Computed values

r2SCAN+rVV10 run on polar orthorhombic (Pca21) Hf0.5Zr0.5O2 with Be on 6.25% of the cation sites and compensating vacancies on 3.12% of the O sites, stress-free, one quasi-random Hf15Zr15Be2O62 cell, uniform polarization reversal with oxygen crossing the cation planes, through Pbcm finished: volume per cation site (at the transition state) = 33.02 Å³, computed band gap (at the transition state) = 3.86 eV
PBE0-D3(BJ)/SMD//B3LYP-D4 run on aqueous cleavage of the Si-H bond of Si(NH2)3-H (a cluster model of hydrogen-rich nitride or polysilazane) by OH⁻, 3 further explicit waters, etchant at 1 mol/L, associative path (remark: this method missed its lab check) finished: Gibbs energy of the reactant complex relative to the separated reactants (25 °C) = 27.2 kJ/mol, Gibbs energy of the first transition state relative to the separated reactants (Si-O forms and H transfer, 25 °C) = 62.5 kJ/mol, Gibbs energy of the first intermediate relative to the separated reactants (adduct, 25 °C) = 29.0 kJ/mol, Gibbs energy of the second transition state relative to the separated reactants (Si-H breaks, 25 °C) = 52.8 kJ/mol, Gibbs energy of the second intermediate relative to the separated reactants (with the bond broken and a new group on the center, 25 °C) = 14.3 kJ/mol, Gibbs energy of the third transition state relative to the separated reactants (H transfer, 25 °C) = 17.1 kJ/mol
ωB97M-V/SMD//B3LYP-D4 run on ethylenediamine-mediated aqueous Si–N bond hydrolysis in the Si(NHSiH3)2F-NHSiH3 cluster model of SiN_x, 3 further explicit waters, etchant at 1 mol/L, associative path (remark: this method missed its lab check; ωB97M-V's Si-N barriers are far below those from measured etch rates) finished: Gibbs energy barrier at 25 °C (largest rise from the reactants or any minimum reached first) = 43.2 kJ/mol, log10 of the Eyring rate per bond in s⁻¹ (25 °C, 1 mol/L of etchant) = 5.2, log10 of the second-order Eyring rate constant per bond in L mol⁻¹ s⁻¹ (25 °C, dilute limit) = 5.2
PBE0-D3(BJ)/SMD//B3LYP-D4 run on Ga–P bond cleavage in Ga(OH)2(H2O)-PH2 (a cluster model of GaP) by HF in aqueous solution, 4 further explicit waters, etchant at 1 mol/L, a path on which the metal first binds the new group (remark: this method missed its lab check; the metal has fewer neighbors than in many solids, so may react far more easily than its film; the metal may hold too few waters; ωB97M-V's barriers on metals are below measured ones) finished: Gibbs energy barrier at 25 °C (largest rise from the reactants or any minimum reached first, even off the path) = 72.8 kJ/mol, log10 of the Eyring rate per bond in s⁻¹ (25 °C, 1 mol/L of etchant) = 0.0
r2SCAN-D4/SMD//B3LYP-D4 run on H3PO4 + Ti(OH)3(OHf(OH)3) → P(O)(OH)2(OHf(OH)3) + Ti(OH)4 (in aqueous solution), undissociated molecules at 1 mol/L in pure water, no explicit solvent (remark: checked against only a few measurements) finished: Gibbs energy of reaction at 25 °C = -8.6 kJ/mol
PBEsol on rescaled r2SCAN geometries run on NbP (I4_1md), free-standing [100] nanowire (d = 1.21 nm), 24 atoms per repeat, as Nb12P12 (remark: not checked against measurements) finished: excess energy over the bulk crystal (0 K) = 0.846 eV/atom, excess energy per nominal surface area (0 K) = 2.60 J/m²
HSE06-D3(BJ)//r2SCAN+rVV10 run on amorphous SiO2 with 4.1 OH/nm², reaction O-[C3H9Si]* + Ru(acac)2(CO)2 → O-Ru(acac)(CO)2* + [C3H9Si]acac (Ru(acac)2(CO)2 = bis(acetylacetonato)dicarbonylruthenium) at a full inhibitor layer of (dimethylamino)trimethylsilane (bound by SiMe3(NMe2) + H* → SiC3H9* + C2H7N; 2.8 per nm²), less one molecule per cell,, 1.45 nm² cell (remark: not checked against measurements; a higher saddle may lie on the way; one patch of a glass that a learned potential made; the slab has a lower form) finished: transition-state energy (relative to the separated reactants) = 2.45 eV
r2SCAN with HSE06 band edges run on ScAl7N8 (Cm), interstitial B, an ordered alloy (remark: a lower state may be missing; the host's gap may be too narrow) finished: transition level above valence band (+2/+1) = 3.09 eV, transition level below conduction band (+2/+1) = 2.25 eV, transition level above valence band (+1/-1) = 4.41 eV, transition level below conduction band (+1/-1) = 0.93 eV, transition level above valence band (-1/-2) = 4.64 eV, transition level below conduction band (-1/-2) = 0.70 eV
HSE06 (partly with r2SCAN force constants) + T-matrix and Boltzmann transport run on rock salt MgO, substitutional Ba on the Mg site (Ba_Mg), neutral, 1e20 defects/cm³ (remark: the same calculation in r2SCAN missed its lab check) finished: mean phonon-defect scattering rate from the force-constant change alone (2 THz) = 0.65 ns⁻¹, mean phonon-defect scattering rate from the force-constant change alone (3 THz) = 4.2 ns⁻¹, mean phonon-defect scattering rate from the force-constant change alone (4 THz) = 23 ns⁻¹, mean phonon-defect scattering rate from the force-constant change alone (6 THz) = 210 ns⁻¹, mean phonon-defect scattering rate from the force-constant change alone (8 THz) = 200 ns⁻¹, mean phonon-defect scattering rate from the force-constant change alone (12 THz) = 250 ns⁻¹
RPBE//rev-vdW-DF2 run on the reaction TaNBr* + H* → TaN* + HBr* on N-terminated ε-TaN(10-11) (remark: this method puts whole depositions too far uphill) finished: reaction energy (each species adsorbed separately) = 2.88 eV
HSE06 ΔSCF on r2SCAN+rVV10 geometries run on bare (-111) surface of monoclinic ZrO2, surface O atom (bonded to 3 Zr, and to Hf of the adsorbate; 0.5 Å below the adsorbate-free surface's top heavy atom) beside the adsorbed product of the step Hf(NEtMe)4 → Hf(NEtMe)3* + NEtMe*, coverage 0.75 per nm² (remark: its lab check passed, but had no case like this; the product may have lower forms) finished: core-level O 1s binding energy (from the vacuum level of the adsorbate-free surface, calibrated to one measured line) = 535.04 eV, core-level O 1s binding-energy shift (relative to the substrate's own line) = -0.14 eV
ωB97M(2)//PBE0-D3(BJ) run on gas-phase reaction Hf(NH2)2(NMe2)2 → Hf(NH2)2(NMe2) + NMe2 (remark: not checked against measurements) finished: bond dissociation enthalpy at 298 K = 394.1 kJ/mol
HSE06 hybrid DFT run on ZnInGaO4 (R3m), Ta on In's site, ordered model, charge +2 (remark: its small supercell probably lowers the symmetry) finished: on-site force constant of Ta (softest direction) = 17.5 eV/Å², on-site force constant of Ta (intermediate direction) = 28.7 eV/Å², on-site force constant of Ta (stiffest direction) = 28.7 eV/Å²
r2SCAN ΔSCF run on TiN(001)/amorphous Al2O3/TiN(001), Al atom (bonded to 4 O at 1.73 to 1.80 Å; 2.7 Å into the amorphous Al2O3 from the electrode's outer plane) in a stack (remark: atoms' shifts narrowly missed their lab check; one small model of the interface; the stack has a lower, rebuilt form; the shift's zero is unsure by a few tenths of an eV; the frozen core made Al's shifts 12% off in test molecules) finished: core-level Al 2p binding-energy shift (relative to the mean line 3 to 5.5 Å from the metal in the amorphous Al2O3) = -0.85 eV
HSE06 hybrid DFT run on sinoite (Si2N2O), substitutional Ge on the Si site (Ge_Si), charge -1, spin 1/2, about C1 symmetry, nucleus: Ge with 1 O at 1.89 Å and 3 N at 1.89 to 1.95 Å, part of the defect and with the most spin (remark: this charge is never the stable one; the isotropic part lacks core polarization) finished: isotropic ⁷³Ge hyperfine coupling a = -769 MHz, axial ⁷³Ge hyperfine coupling b (A∥ = a + 2b) = -11.1 MHz
r2SCAN+rVV10 run on (0001) surface of fluorinated α-Al2O3, 10.2 F atoms/nm², reaction Al(CO)* + 3 F* → Al vacancy + AlF3(CO)(g) at a top Al atom (originally bonded to 3 F and 3 O), in a rebuilt form of the surface, 1.37 nm² cell (remark: not checked against measurements; the starting site has a lower form; the surface has many rebuilt forms, and lower ones may exist) finished: desorption energy of the etch product = 4.89 eV
PBE0-D3(BJ)/SMD//B3LYP-D4 run on In–N bond cleavage in In(OH)F(H2O)-NHIn(OH)2(H2O) (a cluster model of InN) by HCl in aqueous solution, 3 further explicit waters, etchant at 1 mol/L, its parts already together, a path on which the metal first binds the new group (remark: this method missed its lab check; the metal has fewer neighbors than in many solids, so may react far more easily than its film; the metal may hold too few waters; ωB97M-V's barriers on metals are below measured ones; forms with a further bridge, which can be much lower, were left out) finished: Gibbs energy barrier at 25 °C (largest rise from the reactants or any minimum reached first) = 65.9 kJ/mol, log10 of the Eyring rate per bond in s⁻¹ (25 °C, 1 mol/L of preassociated etchant) = 1.2
DFT (PBEsol) run on Mo (Im-3m), hop of a single Ga impurity into an adjacent Mo vacancy, 2.73 Å jump with fractional vector 0.5, 0.5, 0.5 (remark: not checked against measurements) finished: energy barrier = 0.37 eV
r2SCAN on r2SCAN+rVV10 geometries run on hydroxylated monoclinic HfO2 (-111) facet with 2.3 terminal OH and 2.3 μ-OH groups per nm², reacted F2 (split into 2 × F (on Hf)), coverage 0.76 per nm² (remark: other products may be lower) finished: shift of the vacuum level by the adsorbate (relative to the adsorbate-free surface) = 0.27 eV
ωB97M-V//ωB97X-D3(BJ) run on gaseous IrH2F, name: fluorodihydridoiridium finished: electronic energy of the triplet relative to the singlet = 0.27 eV
B3LYP-D4/C-PCM run on intermediate in the aqueous cleavage of the Si-O bond of Si(CH3)2(OH)-OSiH3 (a cluster model of a low-k organosilicate) by HF2⁻, 3 further explicit waters, etchant at 1 mol/L, associative path; at this point: adduct finished: Si-O distance (bond to the leaving group) = 1.966 Å, Si-F distance (new bond) = 1.772 Å, angle between the new bond and the bond to the leaving group = 172 degrees
PBE0-D3(BJ)/SMD//B3LYP-D4 run on reaction of the F⁻ anion with NbO(OH)2–ONbO(OH)2 (model compound for Nb2O5) that cleaves the Nb–O linkage in water, 3 further explicit waters, etchant at 1 mol/L, a path on which the metal first binds the new group (remark: this method missed its lab check; the metal has fewer neighbors than in many solids, so may react far more easily than its film; the metal may hold too few waters; ωB97M-V's barriers on metals are below measured ones; forms with a further bridge, which can be much lower, were left out) finished: Gibbs energy barrier at 25 °C (largest rise from the reactants or any minimum reached first) = 42.4 kJ/mol, log10 of the Eyring rate per bond in s⁻¹ (25 °C, 1 mol/L of etchant) = 5.4
harmonic transition-state theory on r2SCAN+rVV10//rev-vdW-DF2 run on surface reaction H2O(ads) + Cl(ads) → HCl(ads) + OH(ads) on the Si-terminated (011) surface of MnP-type RhSi (lattice parameters b < a < c) (remark: the same calculation in rev-vdW-DF2 missed its lab check on barriers; a lower minimum lies just before the saddle) finished: log10 of the forward rate constant in s⁻¹ (200 °C, per site at unit coverages) = 8.5, log10 of the forward rate constant in s⁻¹ (300 °C, per site at unit coverages) = 9.1, log10 of the forward rate constant in s⁻¹ (400 °C, per site at unit coverages) = 9.6
ωB97M-V//PBE0-D3(BJ) run on gas-phase reaction W(C6H6)2 → W(C6H6) + C6H6 (remark: not checked against measurements; a ground state's spin is unsure) finished: reaction enthalpy at 298 K = 388.7 kJ/mol